First-principles data

At the GGA-PBEsol level, LiBiPb2O6 in P4/mmm, No. 123 (on the lattice of LiBiHf2O6) (remark: doubtful: the gap is so narrow that the bands may be crossed or inverted) shows a computed band gap of 0.1 eV.
According to PBE+D3(BJ), TaWSe4 in C2/m, No. 12 (+3% uniaxial strain along [001], other dimensions held) has an energy relative to the unstrained cell of 8.967 meV/atom and a uniaxial stress, positive in tension of 4.836 GPa.
According to GGA-PBEsol, LiScSTe in Pmm2, No. 25 (-3% biaxial strain in the (001) plane, other dimensions held) has an energy relative to the unstrained cell of 20.73 meV/atom and a mean in-plane stress, positive in tension of -5.118 GPa.
According to SevenNet-0+D3(BJ) (machine-learned potential), LiInBr4 in Cmmm, No. 65 has a lowest optical phonon at the zone centre (negative if imaginary) of -73.73 cm⁻¹.